Calculated properties

the filling of voids (a learned potential's choice of filling) predicts that chromium vanadium oxide (CrV2O7) [P-1, #2] (element: Li) has a Li atoms taken up per formula unit of 1.
the filling of voids (a learned potential's choice of filling) gives ZnNiCo3O8 [R3m] (element: Li) a Li atoms taken up per formula unit of 1.